Relaxed structures from a DFT study of the reaction O-H* + (O)2Zr(NEtMe)2* → (O)3Zr(NEtMe)* + HNEtMe (later ligand exchange; following O-H* + Zr(NEtMe)4 → O-Zr(NEtMe)3* + HNEtMe and then O-H* + O-Zr(NEtMe)3* → (O)2Zr(NEtMe)2* + HNEtMe; the grafted Zr is bonded to two O of the surface) on amorphous SiO2 with 4.1 OH per nm²

They can include metastable forms, forms that only their symmetry keeps from distorting, and reference structures, such as a clean host or a free molecule. Many lattices were held, and may come from another functional. Learned potentials proposed many of the starting structures, and made any amorphous part.

A slab (6 C, 26 H, 2 N, 60 O, 29 Si and 1 Zr atoms), relaxed in r2SCAN+rVV10 with the first 34 atoms held:
124
Lattice="12.0481 0 0 -0.1842 12.0409 0 0 0 27.5" pbc="T T F"
H 6.495 8.504 6
H 1.397 2.37 6.221
H 5.891 4.253 6.189
H 11.44 11.547 6.236
O 0.269 11.59 6.618
O 0.771 2.226 6.933
O 8.161 3.645 7.092
H 10.634 4.226 7.212
Si 6.606 3.958 7.436
Si 6.571 8.685 7.449
Si 0.771 0.764 7.654
O 7.192 10.182 7.744
H 2.94 4.14 7.884
Si 9.444 3.98 8.027
O 5.941 2.668 8.148
O 7.549 7.546 8.092
O 5.076 8.57 8.086
O 2.237 0.405 8.21
O 6.488 5.182 8.481
O 9.145 0.083 8.704
O 11.695 0.874 8.784
O 9.067 5.368 8.81
O 3.884 10.753 8.875
O 9.703 2.679 8.951
Si 7.654 6.183 8.968
Si 7.948 10.878 9
Si 3.326 0.06 9.346
Si 10.2 1.178 9.301
Si 4.285 9.267 9.312
O 8.806 9.659 9.647
O 2.968 8.441 9.835
O 6.863 11.426 10.101
O 5.329 9.28 10.562
O 2.308 11.819 10.685
Si 3.026 4.293 9.319
O 3.048 5.891 9.418
O 4.469 1.163 9.658
Si 5.361 2.514 9.665
O 4.387 3.748 9.993
O 1.817 3.581 10.134
O 7.323 6.414 10.537
Si 2.863 7.005 10.539
O 6.517 2.617 10.804
O 10.34 1.102 10.903
O 1.401 6.745 11.194
Si 9.176 9.488 11.234
O 11.725 3.292 11.498
Si 1.295 3.299 11.643
O 4.134 7.013 11.56
O 10.633 10.041 11.607
O 9.013 3.209 11.72
O 8.995 7.966 11.715
Si 7.085 11.501 11.708
Si 10.429 2.406 11.869
Si 4.958 8.386 11.904
O 7.949 0.87 12.049
Si 7.598 2.446 11.999
Si 7.657 7.079 11.967
Si 1.995 0.261 12.143
O 8.135 10.357 12.114
O 1.927 1.9 12.215
O 0.325 11.766 12.4
O 6.4 7.981 12.492
O 1.7 4.56 12.616
Si 1.162 6.109 12.668
O 5.826 11.341 12.715
O 3.966 9.232 12.851
Si 11.385 10.613 12.923
O 7.948 6.048 13.173
O 11.692 6.123 13.231
O 2.741 11.582 13.268
O 10.67 1.933 13.38
O 7.118 2.798 13.506
O 0.115 9.325 13.521
O 1.94 7.186 13.617
Si 3.342 10.231 13.959
O 10.411 11.357 14.017
Si 1.126 8.387 14.388
Si 5.911 11.302 14.367
Si 10.302 0.855 14.54
H 8.01 10.568 14.645
Si 8.266 6.455 14.729
O 8.715 1.008 14.83
H 3.298 1.982 14.828
Si 11.227 6.396 14.792
O 9.766 7.083 14.771
O 6.178 0.765 14.92
Si 7.337 1.891 14.864
O 2.265 9.43 14.881
O 7.106 10.317 14.872
O 4.542 10.675 14.934
H 3.238 4.439 14.982
H 7.082 8.364 15.107
O 7.172 7.434 15.368
O 0.2 7.533 15.425
H 1.967 1.058 15.523
O 11.199 4.987 15.575
C 2.669 1.877 15.726
O 8.324 5.106 15.651
O 11.176 1.339 15.791
N 1.891 3.101 15.911
C 2.687 4.32 15.926
H 9.251 4.895 15.865
H 2.043 5.199 16.049
H 7.473 3.743 16.053
O 7.211 2.803 16.172
Zr 11.959 3.168 16.221
H 3.411 4.331 16.749
H 4.029 0.555 16.751
C 3.534 1.512 16.927
H 4.316 2.253 17.106
H 9.792 3.08 17.536
H 2.916 1.424 17.826
N 11.765 3.342 18.208
H 10.048 5.489 18.304
C 10.329 3.347 18.471
H 8.684 4.631 19.046
C 9.775 4.673 18.979
H 1.608 3.372 19.079
H 10.069 2.529 19.163
C 0.56 3.45 19.376
H 0.429 4.406 19.899
H 10.164 4.909 19.971
H 0.346 2.645 20.095

A slab (6 C, 26 H, 2 N, 60 O, 29 Si and 1 Zr atoms), relaxed in r2SCAN+rVV10 with the first 34 atoms held:
124
Lattice="12.0481 0 0 -0.1842 12.0409 0 0 0 27.5" pbc="T T F"
H 6.495 8.504 6
H 1.397 2.37 6.221
H 5.891 4.253 6.189
H 11.44 11.547 6.236
O 0.269 11.59 6.618
O 0.771 2.226 6.933
O 8.161 3.645 7.092
H 10.634 4.226 7.212
Si 6.606 3.958 7.436
Si 6.571 8.685 7.449
Si 0.771 0.764 7.654
O 7.192 10.182 7.744
H 2.94 4.14 7.884
Si 9.444 3.98 8.027
O 5.941 2.668 8.148
O 7.549 7.546 8.092
O 5.076 8.57 8.086
O 2.237 0.405 8.21
O 6.488 5.182 8.481
O 9.145 0.083 8.704
O 11.695 0.874 8.784
O 9.067 5.368 8.81
O 3.884 10.753 8.875
O 9.703 2.679 8.951
Si 7.654 6.183 8.968
Si 7.948 10.878 9
Si 3.326 0.06 9.346
Si 10.2 1.178 9.301
Si 4.285 9.267 9.312
O 8.806 9.659 9.647
O 2.968 8.441 9.835
O 6.863 11.426 10.101
O 5.329 9.28 10.562
O 2.308 11.819 10.685
Si 3.013 4.309 9.317
O 3.058 5.905 9.417
O 4.468 1.161 9.654
Si 5.344 2.519 9.65
O 4.365 3.744 9.99
O 1.79 3.632 10.136
O 7.345 6.433 10.536
Si 2.867 7.012 10.546
O 6.518 2.638 10.755
O 10.338 1.12 10.902
O 1.406 6.767 11.199
Si 9.15 9.499 11.246
O 11.712 3.316 11.498
Si 1.282 3.34 11.648
O 4.135 7.019 11.571
O 10.584 10.121 11.604
O 8.996 3.233 11.706
Si 7.068 11.52 11.707
O 9.002 7.981 11.756
Si 10.413 2.433 11.854
Si 4.986 8.376 11.915
O 7.948 0.892 12
Si 7.58 2.463 11.952
Si 7.701 7.031 11.993
Si 1.991 0.304 12.127
O 8.089 10.352 12.127
O 1.946 1.945 12.192
O 0.296 11.867 12.365
O 6.409 7.895 12.533
O 1.664 4.597 12.632
Si 1.143 6.151 12.678
O 5.813 11.396 12.721
O 4.008 9.246 12.865
Si 11.373 10.704 12.89
O 8.057 5.899 13.086
O 11.665 6.22 13.219
O 2.724 11.605 13.247
O 10.635 1.961 13.368
O 7.012 2.814 13.428
O 0.16 9.428 13.422
O 1.908 7.234 13.636
Si 3.347 10.266 13.941
O 10.419 11.42 14.031
Si 1.109 8.485 14.344
Si 5.878 11.346 14.378
Si 10.176 0.9 14.497
H 7.932 10.458 14.471
O 8.57 0.994 14.687
Si 8.521 5.783 14.657
Si 7.221 1.911 14.779
Si 11.292 6.477 14.811
O 6.047 0.823 14.922
O 9.726 6.87 14.874
O 2.262 9.485 14.867
O 7.077 10.404 14.91
O 4.515 10.709 14.943
O 9.074 4.361 15.186
H 6.661 6.864 15.302
O 0.109 7.753 15.389
O 11.657 5.153 15.633
O 7.247 6.162 15.601
O 10.824 1.526 15.835
H 7.693 3.669 15.845
O 7.156 2.869 16.08
H 1.633 1.287 16.32
Zr 10.769 3.489 16.305
C 1.903 1.445 17.367
H 2.768 2.111 17.4
H 8.374 3.015 17.567
N 0.277 3.322 17.63
H 8.131 5.228 17.64
H 0.875 5.335 17.66
H 2.207 0.482 17.788
H 2.193 4.185 17.887
H 10.51 5.936 17.872
N 9.185 3.456 18.019
H 11.934 1.3 18.055
C 0.711 2.012 18.132
C 1.139 4.383 18.12
C 8.739 4.812 18.447
H 9.794 1.6 18.805
C 9.9 5.736 18.76
H 9.517 6.7 19.103
H 0.957 2.099 19.204
C 9.568 2.606 19.162
H 1.061 4.486 19.215
H 8.088 4.7 19.324
H 10.553 5.335 19.538
H 10.459 3.008 19.643
H 8.75 2.549 19.889

A slab (3 C, 17 H, 1 N, 60 O, 29 Si and 1 Zr atoms), relaxed in r2SCAN+rVV10 with the first 34 atoms held:
111
Lattice="12.0481 0 0 -0.1842 12.0409 0 0 0 27.5" pbc="T T F"
H 6.495 8.504 6
H 1.397 2.37 6.221
H 5.891 4.253 6.189
H 11.44 11.547 6.236
O 0.269 11.59 6.618
O 0.771 2.226 6.933
O 8.161 3.645 7.092
H 10.634 4.226 7.212
Si 6.606 3.958 7.436
Si 6.571 8.685 7.449
Si 0.771 0.764 7.654
O 7.192 10.182 7.744
H 2.94 4.14 7.884
Si 9.444 3.98 8.027
O 5.941 2.668 8.148
O 7.549 7.546 8.092
O 5.076 8.57 8.086
O 2.237 0.405 8.21
O 6.488 5.182 8.481
O 9.145 0.083 8.704
O 11.695 0.874 8.784
O 9.067 5.368 8.81
O 3.884 10.753 8.875
O 9.703 2.679 8.951
Si 7.654 6.183 8.968
Si 7.948 10.878 9
Si 3.326 0.06 9.346
Si 10.2 1.178 9.301
Si 4.285 9.267 9.312
O 8.806 9.659 9.647
O 2.968 8.441 9.835
O 6.863 11.426 10.101
O 5.329 9.28 10.562
O 2.308 11.819 10.685
Si 3.002 4.294 9.32
O 3.01 5.891 9.444
O 4.471 1.166 9.661
Si 5.351 2.527 9.661
O 4.368 3.754 9.984
O 1.798 3.563 10.123
O 7.32 6.409 10.538
Si 2.845 7.016 10.559
O 6.508 2.681 10.795
O 10.37 1.113 10.896
O 1.392 6.771 11.238
Si 9.156 9.502 11.248
O 11.728 3.307 11.528
Si 1.299 3.296 11.645
O 4.12 7.032 11.577
O 9.03 3.231 11.734
O 8.985 7.973 11.713
O 10.595 10.056 11.674
Si 7.083 11.528 11.711
O 7.991 0.898 11.891
Si 10.439 2.404 11.871
Si 4.956 8.398 11.912
Si 7.609 2.454 11.956
Si 7.652 7.084 11.959
Si 1.993 0.262 12.137
O 8.097 10.355 12.125
O 1.925 1.897 12.212
O 0.328 11.744 12.341
O 6.395 7.975 12.495
O 1.734 4.554 12.601
Si 1.181 6.09 12.701
O 5.862 11.471 12.782
O 4.007 9.271 12.877
Si 11.447 10.586 12.945
O 7.955 6.057 13.172
O 11.716 6.08 13.282
O 2.714 11.584 13.278
O 10.66 1.888 13.372
O 7.126 2.704 13.486
O 0.185 9.274 13.472
O 1.974 7.142 13.663
Si 3.337 10.253 13.979
O 10.637 11.341 14.159
Si 1.159 8.356 14.404
Si 5.893 11.362 14.439
O 8.65 0.64 14.483
Si 10.271 0.803 14.516
Si 8.287 6.491 14.713
Si 7.489 1.762 14.794
Si 11.234 6.383 14.831
O 9.778 7.098 14.779
H 7.935 10.594 14.758
O 2.285 9.414 14.898
O 7.031 10.296 14.925
O 4.502 10.756 14.963
O 6.211 0.807 15.078
H 7.073 8.382 15.144
O 7.191 7.445 15.382
O 0.205 7.531 15.442
H 7.618 4.488 15.637
O 11.136 4.989 15.635
O 8.369 5.109 15.614
O 10.68 1.588 15.863
O 8.012 2.695 15.973
Zr 9.944 3.464 16.252
N 10.036 3.647 18.231
H 9.269 1.692 18.375
H 11.061 5.455 18.36
H 8.662 6.001 18.757
C 9.546 2.529 19.024
C 10.453 4.812 19.005
H 8.656 2.799 19.606
C 9.283 5.611 19.567
H 10.323 2.174 19.714
H 11.109 4.474 19.822
H 8.653 5.001 20.218
H 9.648 6.455 20.156

A slab (3 C, 17 H, 1 N, 60 O, 29 Si and 1 Zr atoms), relaxed in r2SCAN+rVV10 with the first 34 atoms held:
111
Lattice="12.0481 0 0 -0.1842 12.0409 0 0 0 27.5" pbc="T T F"
H 6.495 8.504 6
H 1.397 2.37 6.221
H 5.891 4.253 6.189
H 11.44 11.547 6.236
O 0.269 11.59 6.618
O 0.771 2.226 6.933
O 8.161 3.645 7.092
H 10.634 4.226 7.212
Si 6.606 3.958 7.436
Si 6.571 8.685 7.449
Si 0.771 0.764 7.654
O 7.192 10.182 7.744
H 2.94 4.14 7.884
Si 9.444 3.98 8.027
O 5.941 2.668 8.148
O 7.549 7.546 8.092
O 5.076 8.57 8.086
O 2.237 0.405 8.21
O 6.488 5.182 8.481
O 9.145 0.083 8.704
O 11.695 0.874 8.784
O 9.067 5.368 8.81
O 3.884 10.753 8.875
O 9.703 2.679 8.951
Si 7.654 6.183 8.968
Si 7.948 10.878 9
Si 3.326 0.06 9.346
Si 10.2 1.178 9.301
Si 4.285 9.267 9.312
O 8.806 9.659 9.647
O 2.968 8.441 9.835
O 6.863 11.426 10.101
O 5.329 9.28 10.562
O 2.308 11.819 10.685
Si 3.003 4.294 9.32
O 3.01 5.891 9.445
O 4.47 1.166 9.661
Si 5.351 2.526 9.662
O 4.369 3.754 9.985
O 1.798 3.563 10.124
O 7.32 6.409 10.537
Si 2.846 7.016 10.56
O 6.507 2.679 10.797
O 10.369 1.112 10.896
O 1.392 6.771 11.238
Si 9.156 9.501 11.248
O 11.728 3.306 11.527
Si 1.298 3.296 11.645
O 4.12 7.032 11.578
O 9.029 3.231 11.732
O 8.986 7.972 11.713
O 10.595 10.056 11.674
Si 7.083 11.528 11.711
O 7.991 0.897 11.893
Si 10.438 2.404 11.869
Si 4.957 8.398 11.912
Si 7.609 2.453 11.957
Si 7.653 7.083 11.959
Si 1.993 0.262 12.137
O 8.097 10.354 12.125
O 1.925 1.897 12.213
O 0.328 11.744 12.341
O 6.396 7.975 12.495
O 1.733 4.554 12.602
Si 1.181 6.09 12.701
O 5.862 11.471 12.783
O 4.008 9.271 12.878
Si 11.447 10.587 12.944
O 7.957 6.055 13.17
O 11.716 6.082 13.282
O 2.715 11.584 13.278
O 10.657 1.889 13.37
O 7.13 2.705 13.488
O 0.185 9.274 13.472
O 1.974 7.142 13.664
Si 3.338 10.253 13.979
O 10.638 11.342 14.159
Si 1.159 8.357 14.404
Si 5.893 11.363 14.439
O 8.651 0.639 14.487
Si 10.271 0.804 14.515
Si 8.286 6.491 14.712
Si 7.49 1.762 14.797
Si 11.233 6.384 14.83
O 9.777 7.099 14.779
H 7.935 10.601 14.766
O 2.284 9.414 14.898
O 7.032 10.298 14.927
O 4.502 10.756 14.963
O 6.211 0.807 15.079
H 7.073 8.383 15.141
O 7.188 7.446 15.375
O 0.204 7.532 15.443
H 7.617 4.489 15.637
O 11.136 4.99 15.634
O 8.369 5.109 15.612
O 10.683 1.59 15.86
O 8.011 2.695 15.978
Zr 9.944 3.466 16.251
N 10.039 3.642 18.229
H 9.364 1.668 18.313
H 10.989 5.503 18.378
C 9.508 2.514 18.997
H 7.434 3.118 18.972
C 10.537 4.749 19.026
H 9.738 5.232 19.601
H 10.271 2.193 19.723
C 8.192 2.819 19.7
H 11.303 4.4 19.732
H 7.831 1.931 20.225
H 8.303 3.619 20.436

A slab (3 C, 17 H, 1 N, 60 O, 29 Si and 1 Zr atoms), relaxed in r2SCAN+rVV10 with the first 34 atoms held:
111
Lattice="12.0481 0 0 -0.1842 12.0409 0 0 0 27.5" pbc="T T F"
H 6.495 8.504 6
H 1.397 2.37 6.221
H 5.891 4.253 6.189
H 11.44 11.547 6.236
O 0.269 11.59 6.618
O 0.771 2.226 6.933
O 8.161 3.645 7.092
H 10.634 4.226 7.212
Si 6.606 3.958 7.436
Si 6.571 8.685 7.449
Si 0.771 0.764 7.654
O 7.192 10.182 7.744
H 2.94 4.14 7.884
Si 9.444 3.98 8.027
O 5.941 2.668 8.148
O 7.549 7.546 8.092
O 5.076 8.57 8.086
O 2.237 0.405 8.21
O 6.488 5.182 8.481
O 9.145 0.083 8.704
O 11.695 0.874 8.784
O 9.067 5.368 8.81
O 3.884 10.753 8.875
O 9.703 2.679 8.951
Si 7.654 6.183 8.968
Si 7.948 10.878 9
Si 3.326 0.06 9.346
Si 10.2 1.178 9.301
Si 4.285 9.267 9.312
O 8.806 9.659 9.647
O 2.968 8.441 9.835
O 6.863 11.426 10.101
O 5.329 9.28 10.562
O 2.308 11.819 10.685
Si 3.004 4.294 9.32
O 3.016 5.891 9.441
O 4.471 1.166 9.662
Si 5.351 2.526 9.662
O 4.368 3.753 9.985
O 1.798 3.566 10.124
O 7.32 6.409 10.538
Si 2.848 7.014 10.556
O 6.507 2.679 10.796
O 10.369 1.112 10.896
O 1.394 6.769 11.232
Si 9.155 9.501 11.249
O 11.727 3.305 11.528
Si 1.298 3.297 11.645
O 4.121 7.031 11.576
O 9.029 3.23 11.734
O 8.986 7.972 11.713
O 10.593 10.058 11.676
Si 7.082 11.527 11.711
O 7.99 0.896 11.893
Si 10.437 2.404 11.871
Si 4.957 8.397 11.912
Si 7.608 2.452 11.957
Si 7.652 7.083 11.959
Si 1.993 0.263 12.137
O 8.095 10.353 12.125
O 1.925 1.897 12.212
O 0.327 11.745 12.341
O 6.396 7.975 12.495
O 1.73 4.554 12.602
Si 1.18 6.091 12.695
O 5.861 11.47 12.783
O 4.007 9.269 12.877
Si 11.446 10.589 12.945
O 7.956 6.056 13.171
O 11.713 6.091 13.27
O 2.713 11.583 13.277
O 10.657 1.889 13.372
O 7.125 2.703 13.488
O 0.183 9.276 13.472
O 1.973 7.143 13.658
Si 3.337 10.252 13.978
O 10.638 11.343 14.161
Si 1.158 8.356 14.401
Si 5.891 11.362 14.439
O 8.649 0.639 14.486
Si 10.269 0.805 14.517
Si 8.285 6.492 14.712
Si 7.487 1.761 14.797
Si 11.232 6.384 14.82
O 9.777 7.099 14.778
H 7.934 10.601 14.765
O 2.284 9.412 14.897
O 7.031 10.297 14.927
O 4.501 10.755 14.963
O 6.208 0.806 15.079
H 7.072 8.383 15.14
O 7.191 7.447 15.38
O 0.204 7.528 15.438
H 7.614 4.492 15.644
O 11.138 4.985 15.614
O 8.368 5.11 15.615
O 10.678 1.593 15.863
O 8.008 2.694 15.977
Zr 9.941 3.469 16.245
N 10.049 3.69 18.218
H 10.42 5.74 18.201
H 9.328 1.734 18.482
H 0.541 4.642 18.745
C 10.452 4.909 18.914
C 9.693 2.574 19.081
C 11.845 4.827 19.524
H 10.55 2.216 19.664
H 9.707 5.133 19.692
H 8.893 2.862 19.776
H 0.049 5.766 20.023
H 11.914 4.026 20.264

A slab (3 C, 17 H, 1 N, 60 O, 29 Si and 1 Zr atoms), relaxed in r2SCAN+rVV10 with the first 34 atoms held:
111
Lattice="12.0481 0 0 -0.1842 12.0409 0 0 0 27.5" pbc="T T F"
H 6.495 8.504 6
H 1.397 2.37 6.221
H 5.891 4.253 6.189
H 11.44 11.547 6.236
O 0.269 11.59 6.618
O 0.771 2.226 6.933
O 8.161 3.645 7.092
H 10.634 4.226 7.212
Si 6.606 3.958 7.436
Si 6.571 8.685 7.449
Si 0.771 0.764 7.654
O 7.192 10.182 7.744
H 2.94 4.14 7.884
Si 9.444 3.98 8.027
O 5.941 2.668 8.148
O 7.549 7.546 8.092
O 5.076 8.57 8.086
O 2.237 0.405 8.21
O 6.488 5.182 8.481
O 9.145 0.083 8.704
O 11.695 0.874 8.784
O 9.067 5.368 8.81
O 3.884 10.753 8.875
O 9.703 2.679 8.951
Si 7.654 6.183 8.968
Si 7.948 10.878 9
Si 3.326 0.06 9.346
Si 10.2 1.178 9.301
Si 4.285 9.267 9.312
O 8.806 9.659 9.647
O 2.968 8.441 9.835
O 6.863 11.426 10.101
O 5.329 9.28 10.562
O 2.308 11.819 10.685
Si 3.003 4.294 9.32
O 3.011 5.891 9.446
O 4.471 1.166 9.662
Si 5.351 2.527 9.662
O 4.368 3.754 9.985
O 1.798 3.564 10.124
O 7.32 6.408 10.538
Si 2.845 7.016 10.56
O 6.506 2.68 10.798
O 10.37 1.113 10.896
O 1.392 6.772 11.239
Si 9.155 9.501 11.248
O 11.728 3.308 11.528
Si 1.298 3.297 11.645
O 4.119 7.033 11.579
O 9.029 3.232 11.732
O 8.985 7.973 11.713
O 10.595 10.055 11.674
Si 7.083 11.529 11.711
O 7.991 0.898 11.892
Si 10.438 2.406 11.869
Si 4.957 8.398 11.913
Si 7.609 2.454 11.957
Si 7.652 7.083 11.959
Si 1.992 0.263 12.137
O 8.097 10.355 12.125
O 1.924 1.897 12.213
O 0.328 11.744 12.339
O 6.396 7.974 12.496
O 1.735 4.553 12.602
Si 1.183 6.089 12.702
O 5.863 11.473 12.784
O 4.009 9.272 12.879
Si 11.448 10.586 12.944
O 7.958 6.056 13.172
O 11.718 6.08 13.285
O 2.713 11.585 13.278
O 10.658 1.889 13.369
O 7.132 2.705 13.49
O 0.187 9.275 13.472
O 1.975 7.142 13.664
Si 3.338 10.254 13.98
O 10.639 11.341 14.158
Si 1.161 8.357 14.405
Si 5.893 11.365 14.441
O 8.652 0.638 14.486
Si 10.273 0.804 14.513
Si 8.289 6.492 14.713
Si 7.493 1.762 14.798
Si 11.236 6.384 14.833
O 9.781 7.098 14.78
H 7.935 10.6 14.764
O 2.286 9.414 14.899
O 7.031 10.3 14.929
O 4.501 10.76 14.964
O 6.213 0.809 15.081
H 7.073 8.382 15.139
O 7.193 7.446 15.379
O 0.207 7.533 15.444
H 7.616 4.495 15.637
O 11.139 4.991 15.641
O 8.372 5.109 15.614
O 10.687 1.589 15.857
O 8.017 2.692 15.979
Zr 9.948 3.463 16.255
N 10.06 3.613 18.235
H 9.363 1.645 18.302
H 11.056 5.449 18.396
C 9.53 2.48 18.995
H 7.458 3.09 19.021
C 10.597 4.695 19.039
H 9.82 5.188 19.636
H 10.303 2.14 19.701
C 8.233 2.788 19.73
H 11.366 4.317 19.727
H 7.882 1.902 20.265
H 8.364 3.589 20.461

A slab (3 C, 17 H, 1 N, 60 O, 29 Si and 1 Zr atoms), relaxed in r2SCAN+rVV10 with the first 34 atoms held:
111
Lattice="12.0481 0 0 -0.1842 12.0409 0 0 0 27.5" pbc="T T F"
H 6.495 8.504 6
H 1.397 2.37 6.221
H 5.891 4.253 6.189
H 11.44 11.547 6.236
O 0.269 11.59 6.618
O 0.771 2.226 6.933
O 8.161 3.645 7.092
H 10.634 4.226 7.212
Si 6.606 3.958 7.436
Si 6.571 8.685 7.449
Si 0.771 0.764 7.654
O 7.192 10.182 7.744
H 2.94 4.14 7.884
Si 9.444 3.98 8.027
O 5.941 2.668 8.148
O 7.549 7.546 8.092
O 5.076 8.57 8.086
O 2.237 0.405 8.21
O 6.488 5.182 8.481
O 9.145 0.083 8.704
O 11.695 0.874 8.784
O 9.067 5.368 8.81
O 3.884 10.753 8.875
O 9.703 2.679 8.951
Si 7.654 6.183 8.968
Si 7.948 10.878 9
Si 3.326 0.06 9.346
Si 10.2 1.178 9.301
Si 4.285 9.267 9.312
O 8.806 9.659 9.647
O 2.968 8.441 9.835
O 6.863 11.426 10.101
O 5.329 9.28 10.562
O 2.308 11.819 10.685
Si 3.014 4.299 9.321
O 3.032 5.895 9.44
O 4.468 1.162 9.655
Si 5.351 2.516 9.656
O 4.375 3.747 9.991
O 1.799 3.594 10.13
O 7.327 6.45 10.525
Si 2.858 7.015 10.558
O 6.526 2.622 10.768
O 10.336 1.108 10.9
O 1.403 6.776 11.234
Si 9.164 9.501 11.24
O 11.717 3.31 11.505
Si 1.289 3.318 11.645
O 4.134 7.023 11.573
O 10.607 10.089 11.604
O 9.006 3.212 11.721
O 9.005 7.983 11.747
Si 7.07 11.517 11.708
Si 10.424 2.413 11.864
Si 4.978 8.385 11.917
O 7.945 0.883 12.046
Si 7.583 2.456 11.976
Si 7.687 7.061 11.971
Si 1.995 0.283 12.137
O 8.108 10.357 12.122
O 1.934 1.921 12.202
O 0.312 11.816 12.386
O 6.407 7.917 12.529
O 1.7 4.575 12.617
Si 1.166 6.122 12.704
O 5.812 11.37 12.711
O 4.003 9.241 12.876
Si 11.384 10.656 12.906
O 8.036 5.919 13.046
O 11.701 6.128 13.291
O 2.738 11.597 13.255
O 10.684 1.908 13.359
O 7.022 2.832 13.447
O 0.142 9.37 13.46
O 1.923 7.205 13.668
Si 3.357 10.263 13.961
O 10.409 11.369 14.031
Si 1.117 8.449 14.38
H 7.924 10.368 14.353
Si 5.908 11.345 14.37
Si 10.256 0.859 14.521
Si 8.585 5.62 14.541
O 9.234 4.16 14.734
O 8.673 1.108 14.799
Si 7.274 1.961 14.821
O 6.138 0.819 14.903
Si 11.343 6.379 14.887
O 9.748 6.7 14.939
O 2.266 9.472 14.876
O 7.118 10.404 14.879
O 4.537 10.723 14.944
O 0.126 7.689 15.424
H 6.647 6.341 15.467
O 7.338 5.686 15.6
O 11.728 5.052 15.726
O 11.026 1.467 15.803
Zr 10.581 3.443 16.031
H 7.116 3.837 16.039
O 7.135 2.872 16.139
H 9.299 1.716 17.931
N 9.853 3.731 17.867
H 10.019 5.826 17.871
C 9.612 5.022 18.489
C 9.283 2.593 18.591
H 8.534 5.201 18.606
H 8.221 2.796 18.79
H 10.082 5.094 19.477
H 11.065 2.016 19.677
C 10.02 2.261 19.882
H 9.555 1.401 20.37
H 9.995 3.095 20.586
